Simulation summary

[RPBE on rescaled PBEsol geometries] Co [P63/mmc], free-standing 0.43 nm diameter [10-10] nanowire, 6 atoms per repeat (remark: this method missed its lab check on elements' work functions): work function Φ = 3.90 eV
[r2SCAN with HSE06 band edges] 3C-silicon carbide, titanium at an interstitial site (remark: a lower state may be missing; an unsure finite-size correction): ZPL for capture of a valence-band hole (initial charge state +2) = 1.30 eV, relaxation energy E_rel (hole capture, initial charge +2) = 0.25 eV, mean phonon energy Eph for capture of a hole by the +2 charge state = 94 meV, Huang–Rhys factor S (lower bound, hole capture, q = +2) = 2.7, classical hole capture barrier from the configuration coordinate diagram (initial charge +2) = 1.10 eV, emission FWHM at room temperature for hole capture in charge state +2 = 0.37 eV
[LAK on r2SCAN geometries] InGaZnO4 quenched into the amorphous state at 3 K ps⁻¹, Zn atom (bonded to 4 O; 3.06 Å from the defect) at interstitial H (charge -1; as a hydroxyl; nearest metals Ga at 2.4 Å, Zn at 2.6 Å, Ga at 2.6 Å, In at 2.7 Å and In at 2.9 Å) (remark: such values missed their lab check; a learned potential made the glass; metals trap two of the electrons, and in HSE06 such forms are almost never as stable as charge +1; includes a lasting rearrangement of the glass): ⁶⁷Zn quadrupole coupling constant (C_Q) = 17.2 MHz
[ωB97X-D3(BJ)] intermediate of the gas-phase silylation WH2Cp2 + SiH4 → WH2(SiH3)Cp + CpH, multiplicity 1, with W–C (breaking) and W–Si (forming) as its only reacting bonds: W-C bond length (bond that breaks during the reaction) = 2.31 angstrom, W-C Mayer bond order (bond broken by the reaction) = 2.14, H-Si bond length (bond that breaks during the reaction) = 2.43 angstrom, H-Si Mayer bond order (bond broken by the reaction) = 0.07, W-Si internuclear distance for the bond formed in going from reactants to products = 2.48 angstrom, Mayer bond order for the tungsten–silicon bond established in the course of the reaction = 0.92
[r2SCAN-D4/SMD//B3LYP-D4] aqueous cleavage of the Si-O bond of Si(OH)-O at a corner of the cube Si8O12, whose other corners bear H (a cluster model of SiO2) by HF, 3 extra explicit H2O, [etchant] = 1 M, associative pathway (remark: this method missed its lab check): relative Gibbs energy of the pre-reactive complex (25 °C, separated reactants as zero) = 15.9 kJ/mol, Gibbs free energy of the intermediate (adduct) relative to the separated reactants at 25 °C = 19.1 kJ/mol, Gibbs free energy of TS2 (Si–O bond cleavage with H transfer) relative to the separated reactants at 25 °C = 54.0 kJ/mol, Gibbs free energy of the product complex relative to the separated reactants at 25 °C = 5.5 kJ/mol
[RPBE//r2SCAN+rVV10] hydrogen-covered silicon (110) surface, reaction H* + H* → H2(g) (recombinative desorption) at two top atoms that surface each other across a trough (Si-H and Ge-H), 1.25 nm² surface cell (remark: r2SCAN+rVV10 missed its lab check on barriers): activation energy = 1.99 eV, activation energy of the reverse reaction starting from the adsorbed products = 0.25 eV
[PBE0-D3(BJ)//ωB97X-D3(BJ)] the gas-phase dissociation SnEt2 → SnEt + C2H5 (remark: not checked against measurements): bond dissociation energy at 0 K = 2.07 eV
[RPBE] interstitial F at the Σ3 (112)[1-10] symmetric tilt grain boundary in CsCl-type NiAl, one solute atom per 0.80 nm² (remark: not checked against measurements): ground-state-site segregation energy from an interstitial site in bulk NiAl (negative if energetically favourable) = -0.81 eV